DFT results

The reaction Ge2H6(g) + H* → GeH3* + GeH4(g) (exchange with a surface group; the molecule's Ge atom gives one of its own H atoms to the leaving group, and takes the surface's) at a surface Si atom on H-covered Si(001)-2×1, strained by +3.0% in its plane (A = 2.51 nm² per surface cell) was studied in transition-state theory on rev-vdW-DF2//r²SCAN+rVV10 (remark: not checked against measurements), where its common logarithm of the barrier-crossing frequency per free site, in s⁻¹, from the gas at 1 Torr and 400 °C equals -5.4, its common logarithm of the barrier-crossing frequency per free site, in s⁻¹, from the gas at 1 Torr and 600 °C equals -3.4, its common logarithm of the barrier-crossing frequency per free site, in s⁻¹, from the gas at 1 Torr and 800 °C equals -2.0, its common logarithm of the barrier-crossing frequency per free site, in s⁻¹, from the gas at 1 Torr and 1000 °C equals -1.1, its lg(k/s⁻¹), adsorbed state → TS, at 400 °C equals 2.9 and its lg(k/s⁻¹), adsorbed state → TS, at 600 °C equals 5.4.
The etch step (*O)2Si(OH)2 + H2O(g) → (*O)Si(OH)3 + *OH (H2O breaking the Si-O back bond) on α-quartz SiO2(0001) with 9.7 OH per nm², all in geminal Si(OH)2 pairs (surface area of 1.44 nm² per cell) was studied in transition-state theory on ωB97M-V//r²SCAN+rVV10 (remark: r2SCAN+rVV10 missed its lab check on barriers), where its log10 of the gas-surface reaction rate per open site in s⁻¹ at 1 Torr and 25 °C, gas phase as the initial state equals -22.8, its log10 of the gas-surface reaction rate per open site in s⁻¹ at 1 Torr and 250 °C, gas phase as the initial state equals -12.2, its log10 of the gas-surface reaction rate per open site in s⁻¹ at 1 Torr and 600 °C, gas phase as the initial state equals -6.4, its log10 of the rate coefficient in s⁻¹ for crossing the activation barrier from the adsorbed state, 25 °C equals -18.9, its log10 of the rate coefficient in s⁻¹ for crossing the activation barrier from the adsorbed state, 250 °C equals -5.6 and its log10 of the rate coefficient in s⁻¹ for crossing the activation barrier from the adsorbed state, 600 °C equals 1.5.